| Formula | Space group | Functional | Calculated Eg [eV] |
|---|---|---|---|
| NaCuAsO4 | P2_1/c, monoclinic | r2SCAN+U | 2.1 |